Computed values

ωB97M-V//ωB97X-D3(BJ) predicts that the gas-phase dissociation HfCp2(NH2) → HfCp(NH2) + Cp (remark: not checked against measurements; spin-contaminated) has a bond dissociation energy D_0 of 4.62 eV.
B2GP-PLYP-D3(BJ)//ωB97X-D3(BJ) gives the gas-phase dissociation InCpCl2 → InCpCl + Cl (remark: not checked against measurements) a bond dissociation energy D_0 of 3.61 eV.
CCSD(T)//ωB97X-D3(BJ) gives the gas-phase dissociation CoMe(CO) → Co(CO) + CH3 (remark: not checked against measurements) a bond dissociation energy D_0 of 2.81 eV.
ωB97M-V//ωB97X-D3(BJ) gives the reaction SbFCl2(g) → SbCl2(g) + F(g) (remark: not checked against measurements) a bond dissociation energy D_0 of 4.59 eV.
r2SCAN-D4//ωB97X-D3(BJ) predicts that the reaction InO(OH)(g) → In(OH)(g) + O(g) (remark: not checked against measurements) has a bond dissociation energy D_0 of 2.54 eV.
CCSD(T)//ωB97X-D3(BJ) gives the gas-phase dissociation LaCl2(NHMe) → LaCl(NHMe) + Cl (remark: not checked against measurements) a bond dissociation energy D_0 of 5.35 eV.
ωB97M-V//ωB97X-D3(BJ) predicts that the gas-phase dissociation InMe(NH2)2 → InMe(NH2) + NH2 (remark: not checked against measurements) has a bond dissociation energy D_0 of 3.18 eV.
r2SCAN-D4//ωB97X-D3(BJ) gives the gas-phase dissociation SiMe3(vinyl) → SiMe3 + C2H3 (remark: not checked against measurements) a bond dissociation energy D_0 of 3.95 eV.
CCSD(T)//ωB97X-D3(BJ) gives the reaction TiCl3Br(g) → TiCl3(g) + Br(g) (remark: not checked against measurements; some of this molecule's thresholds have a large triples correction) a bond dissociation energy D_0 of 3.30 eV.
B2GP-PLYP-D3(BJ)//ωB97X-D3(BJ) predicts that the gas-phase dissociation Rh(C5Me5) → Rh + C5Me5 (remark: not checked against measurements; a ground state's spin is unsure; an atom's spin-orbit lowering may be too small) has a bond dissociation energy D_0 of 3.11 eV.
B2GP-PLYP-D3(BJ)//ωB97X-D3(BJ) gives the gas-phase dissociation SiClI3 → SiI3 + Cl (remark: not checked against measurements) a bond dissociation energy D_0 of 4.20 eV.
B2GP-PLYP-D3(BJ)//ωB97X-D3(BJ) predicts that the dissociation of gaseous Mo(PF3)2 into Mo(PF3) and PF3 (remark: not checked against measurements; a ground state's spin is unsure) has a bond dissociation energy D_0 of 1.83 eV.